First-principles data

When the initial uptake of bis(cyclopentadienyl)cobalt after the inhibitor acetylacetone (enol) (100 Pa; a layer with a one-molecule gap in each cell wherever it stays) on clean Cu(111) vs. SiOCH modelled as methylated a-SiO₂ with 2.8 Si-CH₃/nm² and 1.4 OH/nm² (precursor at 10 Pa) is calculated with transition-state theory on r²SCAN+rVV10 (no better than guessing on published processes) (remark: this method missed its lab check on sticking probabilities; first steps on ideal surfaces, not a film's selectivity; one patch of a glass that a learned potential made; the slab may have a lower form; this approach missed its lab check on selectivity; uptake on Cu(111) is rough), the base-10 logarithm of the uptake rate on Cu(111) relative to SiOCH at 150 °C is 4.7, the base-10 logarithm of the uptake rate on Cu(111) relative to SiOCH at 250 °C is 3.6 and the base-10 logarithm of the uptake rate on Cu(111) relative to SiOCH at 350 °C is 2.8.